rev-vdW-DF2 predicts that Ru(dmpd)2 adsorbed on Ru(10-15) precovered with 5.9 O per nm² (1.69 nm² cell, dmpd: 2,4-dimethylpentadienyl) (remark: this method missed its lab check on clean surfaces; the layer rearranges into a higher form than its reference, and a lower one may exist; an adsorbed state may be short-lived; the search may have missed a lower arrangement of the layer; it binds differently on the clean surface) has a change in adsorption energy relative to the clean surface (positive = weaker binding) of 1.93 eV. RPBE//rev-vdW-DF2 predicts that SiH$_{2}$I$_{2}$ adsorbed on a silicon-terminated TaSi$_{2}$(10-12) slab precovered with 9.2 chlorine atoms per nm² (1.53 nm² cell) (remark: the same calculation in rev-vdW-DF2 missed its lab check on clean surfaces; the surface itself rearranges; the layer rearranges into a lower form than its reference; it may split as it lands; an adsorbed state may be short-lived; may include a further rebuilding of the surface; the layer is metastable; it binds differently on the clean surface) has a change in adsorption energy relative to the clean surface (positive = weaker binding) of 0.12 eV. RPBE//rev-vdW-DF2 gives Al(CH$_{3}$)$_{2}$Cl adsorbed on the CH$_{3}$CH(CH$_{3}$)O-precovered Al-terminated Al$_{3}$Ti(110) surface (3.6 CH$_{3}$CH(CH$_{3}$)O/nm²) (1.4 nm² cell) (remark: the same calculation in rev-vdW-DF2 missed its lab check on clean surfaces; the layer rearranges into a higher form than its reference, and a lower one may exist; an adsorbed state may be short-lived; an adsorbate has partly split; it binds differently on the clean surface) a change in adsorption energy relative to the clean surface (positive = weaker binding) of 0.93 eV. r2SCAN+rVV10//rev-vdW-DF2 predicts that MoCp2Cl2 adsorbed on Mo(110) precovered with 6.8 Cl per nm² (1.75 nm² cell) (remark: the same calculation in rev-vdW-DF2 missed its lab check on clean surfaces; an adsorbed state may be short-lived; it may split as it lands; it binds differently on the clean surface) has a change in adsorption energy relative to the clean surface (positive = weaker binding) of 1.91 eV. r2SCAN+rVV10//rev-vdW-DF2 predicts that N$_{2}$H$_{4}$ on Cp-precovered Ir(111) (1.9 Cp/nm²) (1.61 nm² cell) (remark: the same calculation in rev-vdW-DF2 missed its lab check on clean surfaces; the layer has a lower arrangement that the search missed; the clean surface's cell may differ in width) has a change in adsorption energy relative to the clean surface (positive = weaker binding) of 0.40 eV. rev-vdW-DF2 predicts that SiH3SiH2SiH2 adsorbed on Si-terminated tetragonal MoSi2(112) precovered with 3.6 (Cp) per nm² (1.65 nm² cell) (remark: this method missed its lab check on clean surfaces; the layer rearranges into a higher form than its reference, and a lower one may exist; the search may have missed a lower arrangement of the layer; the clean surface's cell may differ in width) has a change in adsorption energy relative to the clean surface (positive = weaker binding) of 0.95 eV. RPBE//rev-vdW-DF2 predicts that AlCl3 adsorbed on Al-terminated RuAl(100) precovered with 2.5 Me-amd per nm² (1.61 nm² cell, Me-amd: N,N'-dimethylacetamidinate) (remark: the same calculation in rev-vdW-DF2 missed its lab check on clean surfaces; the layer rearranges into a higher form than its reference, and a lower one may exist; the clean surface's cell may differ in width) has a change in adsorption energy relative to the clean surface (positive = weaker binding) of 1.20 eV. rev-vdW-DF2 predicts that SiH$_{3}$N(CH$_{3}$)$_{2}$* on Si-terminated C54-TiSi$_{2}$(111) precovered by Br* at 8.8 nm⁻² (1.36 nm² cell) (remark: this method missed its lab check on clean surfaces; the surface itself rearranges; an adsorbed state may be short-lived; it may split as it lands; the layer has a lower arrangement that the search missed; may include a further rebuilding of the surface; the layer is metastable; it binds differently on the clean surface) has a change in adsorption energy relative to the clean surface (positive = weaker binding) of 0.56 eV. RPBE//rev-vdW-DF2 gives AlCl3 adsorbed on Al-terminated θ-CuAl2(001) precovered with 2.2 Me-amd per nm² (1.83 nm² cell, Me-amd: N,N'-dimethylacetamidinate) (remark: the same calculation in rev-vdW-DF2 missed its lab check on clean surfaces; the layer has a lower arrangement that the search missed; the clean surface's cell may differ in width) a change in adsorption energy relative to the clean surface (positive = weaker binding) of 0.42 eV. optB88-vdW//rev-vdW-DF2 predicts that SiH$_{3}$ adsorbed at 4.0 N(CH$_{3}$)$_{2}$ nm⁻² precoverage on the Si-terminated tetragonal WSi$_{2}$(112) surface (1.24 nm² cell) (remark: the same calculation in rev-vdW-DF2 missed its lab check on clean surfaces; an adsorbed state may be short-lived) has a change in adsorption energy relative to the clean surface (positive = weaker binding) of 0.37 eV. rev-vdW-DF2 predicts that TaCl$_{5}$ adsorbed on the CH$_{3}$-precovered Al-terminated Al$_{3}$Ta(110) surface (7.2 CH$_{3}$/nm²) (1.4 nm² cell) (remark: this method missed its lab check on clean surfaces; an adsorbed state may be short-lived; the layer has a lower arrangement that the search missed; it binds differently on the clean surface) has a change in adsorption energy relative to the clean surface (positive = weaker binding) of 1.83 eV. r2SCAN+rVV10//rev-vdW-DF2 gives SiH$_{3}$Cl on NiSi(111), Ni/Si-terminated, precovered with EtCp at 1.9 nm⁻² (1.54 nm² cell) (remark: the same calculation in rev-vdW-DF2 missed its lab check on clean surfaces; an adsorbed state may be short-lived; the clean surface's cell may differ in width; it binds differently on the clean surface) a change in adsorption energy relative to the clean surface (positive = weaker binding) of -0.33 eV.